Calculated properties

With GGA-PBEsol, we obtain for a neutral Ti vacancy (next to 8 Ti) in Ti4Co3 [R-3] (28-atom cell) an average outward displacement of the defect's nearest neighbors of -0.104 Å and a maximum change in position of a host atom of 0.107 Å.

Calculations on neutral In on the Ga site (site 4 of 7) in trigonal Ga7InTeSe7 [P3m1] (48-atom cell) with rVV10 yield an average outward displacement of the defect's nearest neighbors of 0.150 Å and a maximum change in position of a host atom of 0.150 Å.

With GGA-PBEsol, we obtain for a neutral Pt vacancy in FePtPd2 [P4/mmm] (32-atom cell) an average outward displacement of the defect's nearest neighbors of -0.050 Å and a maximum change in position of a host atom of 0.077 Å.

Calculations on neutral Ta on the Ti site (site 2 of 3) in trigonal Al2TaTi3N2 [P3m1] (32-atom cell) with r²SCAN yield an average outward displacement of the defect's nearest neighbors of 0.024 Å and a maximum change in position of a host atom of 0.029 Å.

With r²SCAN, we obtain for a neutral vacancy on the Ca sublattice (next to 10 Ag and 8 Zn) in orthorhombic Zn5Ag5Ca2 [Pmmm] (24-atom cell) an average outward displacement of the defect's nearest neighbors of -0.006 Å and a maximum change in position of a host atom of 0.091 Å.

Calculations on a neutral vacancy on the Ni sublattice (site 1 of 3) in tetragonal Ni4La2GeSi3 [P-4m2] (30-atom cell) with r²SCAN yield an average outward displacement of the defect's nearest neighbors of 0.068 Å and a maximum change in position of a host atom of 0.129 Å.

Calculations on a neutral vacancy on the K sublattice in monoclinic Li3K2I5 [C2/m] (30-atom cell) with r²SCAN yield an average outward displacement of the defect's nearest neighbors of 0.058 Å and a maximum change in position of a host atom of 0.161 Å.

With r²SCAN, we obtain for a neutral vacancy on the In sublattice (site 1 of 4) in monoclinic In5ZnTe8 [C2] (28-atom cell) an average outward displacement of the defect's nearest neighbors of -0.264 Å and a maximum change in position of a host atom of 0.302 Å.

With r²SCAN, we obtain for neutral Se on the Ga site in monoclinic GaY4TeSe2 [P2/m] (32-atom cell) an average outward displacement of the defect's nearest neighbors of 0.104 Å and a maximum change in position of a host atom of 0.163 Å.

Calculations on a neutral Zn-on-Pt antisite in PtCu3Zn4 [Pmma] (32-atom cell) with r²SCAN yield an average outward displacement of the defect's nearest neighbors of -0.009 Å and a maximum change in position of a host atom of 0.061 Å.

With r²SCAN, we obtain for neutral Y on the Sc site (site 2 of 5) in rhombohedral InSc5YN7 [R3m] (42-atom cell) an average outward displacement of the defect's nearest neighbors of 0.072 Å and a maximum change in position of a host atom of 0.074 Å.

Calculations on neutral Cd on the Pb site in trigonal CdPb2Se2Te [P-3m1] (24-atom cell) with r²SCAN yield an average outward displacement of the defect's nearest neighbors of -0.130 Å and a maximum change in position of a host atom of 0.187 Å.

Calculations on a neutral Si-on-Pd antisite in ZrPdSi [Pnma] (24-atom cell) with r²SCAN yield an average outward displacement of the defect's nearest neighbors of -0.004 Å and a maximum change in position of a host atom of 0.181 Å.

Calculations on a neutral vacancy on the vanadium sublattice (site 2 of 2) in orthorhombic NbTaV2O8 [Cmm2] (24-atom cell) with r²SCAN yield an average outward displacement of the defect's nearest neighbors of 0.178 Å and a maximum change in position of a host atom of 0.265 Å.

Calculations on a neutral Hf vacancy in Mg2Sc3Hf [P4/mmm] (24-atom cell) with r²SCAN yield an average outward displacement of the defect's nearest neighbors of -0.045 Å and a maximum change in position of a host atom of 0.615 Å.

Calculations on a neutral As vacancy (site 1 of 3) in In3Ga4As7 [R3] (28-atom cell) with r²SCAN yield an average outward displacement of the defect's nearest neighbors of -0.202 Å and a maximum change in position of a host atom of 0.776 Å.

Calculations on a neutral Ir-on-Pt antisite in V2Ir3Pt3 [P-6m2] (24-atom cell) with r²SCAN yield an average outward displacement of the defect's nearest neighbors of -0.018 Å and a maximum change in position of a host atom of 0.032 Å.

With r²SCAN, we obtain for a neutral Ge-on-Zr antisite (site 1 of 2) in La2Zr2GeO9 [C2/m] (28-atom cell) an average outward displacement of the defect's nearest neighbors of -0.161 Å and a maximum change in position of a host atom of 0.223 Å.

Calculations on a neutral vacancy on the Rb sublattice in rhombohedral K2RbSbBr6 [R3] (40-atom cell) with r²SCAN yield an average outward displacement of the defect's nearest neighbors of -0.078 Å and a maximum change in position of a host atom of 0.480 Å.

With r²SCAN, we obtain for a neutral vacancy on the Ni sublattice in cubic Ni4RhTa [F-43m] (24-atom cell) an average outward displacement of the defect's nearest neighbors of -0.092 Å and a maximum change in position of a host atom of 0.107 Å.

With r²SCAN, we obtain for a neutral Ge vacancy (site 1 of 3) in Sr2PtZn3Ge4 [P-4m2] (30-atom cell) an average outward displacement of the defect's nearest neighbors of 0.016 Å and a maximum change in position of a host atom of 0.081 Å.

With r²SCAN, we obtain for a neutral vacancy on the Al sublattice (site 2 of 6) in triclinic Al3PAsSb [P1] (48-atom cell) an average outward displacement of the defect's nearest neighbors of -0.201 Å and a maximum change in position of a host atom of 0.652 Å.

With r²SCAN, we obtain for neutral In on the Sc site (12-fold site) in tetragonal Al2InSc5 [I4/mcm] (32-atom cell) an average outward displacement of the defect's nearest neighbors of 0.005 Å and a maximum change in position of a host atom of 0.126 Å.

Calculations on a neutral vacancy on the Bi sublattice in tetragonal Bi4Sc5Te [I4/m] (30-atom cell) with r²SCAN yield an average outward displacement of the defect's nearest neighbors of 0.044 Å and a maximum change in position of a host atom of 0.059 Å.

Calculations on a neutral vacancy on the Ba sublattice (site 1 of 3) in orthorhombic Ga2Ba5Sb [Fmmm] (32-atom cell) with r²SCAN yield an average outward displacement of the defect's nearest neighbors of 0.220 Å and a maximum change in position of a host atom of 0.299 Å.

With r²SCAN, we obtain for neutral Sn on the Te site (site 3 of 3) in monoclinic Sn4GeTe5 [C2/m] (30-atom cell) an average outward displacement of the defect's nearest neighbors of -0.140 Å and a maximum change in position of a host atom of 0.278 Å.

With r²SCAN, we obtain for a neutral vacancy on the In sublattice (next to 4 In and 8 Ti) in orthorhombic In3Ti5 [Cmmm] (32-atom cell) an average outward displacement of the defect's nearest neighbors of -0.028 Å and a maximum change in position of a host atom of 0.088 Å.

With r²SCAN, we obtain for neutral Pt on the Rh site in tetragonal PtRhRu2 [P4mm] (32-atom cell) an average outward displacement of the defect's nearest neighbors of 0.018 Å and a maximum change in position of a host atom of 0.027 Å.

With r²SCAN, we obtain for a neutral vacancy on the Ru sublattice in tetragonal IrRu2Si3 [P4/mmm] (24-atom cell) an average outward displacement of the defect's nearest neighbors of -0.125 Å and a maximum change in position of a host atom of 0.148 Å.

Calculations on a neutral vacancy on the Rh sublattice in rhombohedral Ga2PdRhSc4 [R-3m] (32-atom cell) with r²SCAN (remark: doubtful: the cell's symmetry or starting geometry may have kept it from a lower structure) yield an average outward displacement of the defect's nearest neighbors of -0.014 Å and a maximum change in position of a host atom of 0.034 Å.

With r²SCAN+rVV10, we obtain for a neutral vacancy on the Te sublattice (site 6 of 8) in monoclinic BiSn2Sb3Te8 [Cm] (42-atom cell) an average outward displacement of the defect's nearest neighbors of -0.070 Å and a maximum change in position of a host atom of 0.338 Å.

Calculations on a neutral Ga vacancy (site 3 of 3) in Ca2Pt3InGa4 [P-4m2] (30-atom cell) with r²SCAN yield an average outward displacement of the defect's nearest neighbors of -0.306 Å and a maximum change in position of a host atom of 1.801 Å.